Simulation summary

A (010) slab of AgZnInTe3 in Cm (top layer AgZnInTe3, then AgZnInTe3, from the bulk band edges) was studied in r2SCAN+rVV10, where its ionization energy equals 4.95 eV.
A (001) slab of GdTl in P4/mmm (top layer Gd, then Tl) was studied in r²SCAN, where its E_vac − E_F equals 3.55 eV.
A V(Se) center in As2Se2S in C2/m (site 4i at 0.48 0 0.72) was studied in r2SCAN+rVV10 with HSE06 band edges (remark: further charges may be stable), where its trap level E_t − E_v (2+/2-) equals 0.55 eV and its trap depth E_c − E_t (2+/2-) equals 0.56 eV.
Within r2SCAN with HSE06 band edges, a P(O) center in lead zirconate titanate 50/50 (Pb2ZrTiO6) in R3m (site 9b at 0.18 0.82 0.8) (remark: further charges may be stable) is found to have a trap level E_t − E_v (3+/-) of 2.30 eV and a trap depth E_c − E_t (3+/-) of 1.58 eV.
The (010) surface of CdSiN2 in Pna21 (ending in N over CdSi) was studied in r²SCAN, where its E_CBM − E_SS (lowest unoccupied surface state) equals 0.10 eV and its directionally averaged tensile surface stress equals -0.1 N/m.
Within r2SCAN on a learned potential's paths, S(i) migration in ordered ZnSe0.75S0.25 in P-43m (path: the easiest) is found to have a migration energy of 0.50 eV.
Within r2SCAN+rVV10, a substitutionally disordered alloy of GexCr1−xTe (x = 0.867) in R3m is found to have a mean absolute spin magnetic moment within Cr atomic spheres of 3.77 Bohr magnetons.
A V(Ba)^0 center in Ba6Fe25S27 in P-4m2 (site 2e at 0 0 0.2, Ba-rich) was studied in r²SCAN, where its E_f (unrelaxed) equals 3.87 eV and its net magnetic moment change Δμ equals -2 Bohr magnetons.
The (100) surface of CuTi2O5 in C2/c (ending in CuO over O, from the bulk band edges) was studied in HSE, where its electron affinity χ equals 3.75 eV.
W(Hf)–V(Hf) in ordered Hf0.5Zr0.5O2 in Pc (an ordered alloy) was studied in HSE (remark: W_Hf–v_Hf can rearrange into a lower defect; v_Hf(0) can rearrange into a lower defect; the host may rearrange around v_Hf(0); v_Hf can rearrange into a lower defect; a level of W_Hf–v_Hf may be missing), where its complex binding energy (positive = bound) for neutral defects equals 4.17 eV.
The (010) surface of Cs3HgCl5 in Pnma (ending in Cs over Cl, from the bulk band edges) was studied in r2SCAN+rVV10, where its electron affinity χ equals 1.91 eV.
Within r2SCAN+rVV10, the (100) surface of C8H16FeN4Na2O4S2 in P21/c (ending in H0.5O0.5 (out of HON) over 0.5 H (out of 2 H), half a plane of Na, 1.5 H (out of 2 H), H0.5O0.5N (out of HON) and H) is found to have an E − E_VBM of occupied surface states of 0.28 eV and a directionally averaged tensile surface stress of 0.3 N/m.
Within r²SCAN, a (110) slab of BaMn4O8 in I4/m (top layer half a plane of O, then half a plane of Ba, half a plane of O and Mn) is found to have a surface energy of 1.39 J m-2.
A Cl(O) center in forsterite (dimagnesium silicate) (site 8d at 0.16 0.53 0.28) was studied in r2SCAN with HSE06 band edges, where its number of unpaired electrons per defect of charge +1 equals 0.00, its number of unpaired electrons per defect of charge 0 equals 1 and its number of unpaired electrons per defect of charge -1 equals 0.00.
Within r2SCAN with HSE06 band edges, a Ce(Sm) center in Sm(SeO3)Cl in Pnma (in equilibrium with the phases into which the crystal would decompose) is found to have a ΔE_f(q = +1) with the Fermi energy at the VBM of -1.51 eV, a ΔE_f(q = 0) with the Fermi energy at the VBM of 0.73 eV, a ΔE_f(q = -1) with the Fermi energy at the VBM of 5.61 eV, a ΔE_f(q = -2) with the Fermi energy at the VBM of 10.18 eV and a ΔE_f(q = -3) with the Fermi energy at the VBM of 14.94 eV.
Ga as a dilute alloying solute in stannite Cu2ZnGeTe4 was studied in r2SCAN+rVV10 (remark: it replaces Ge; with a chemical potential of -0.14 eV for the replaced atom), where its solution energy E_sol (elemental solute reference) equals -1.06 eV.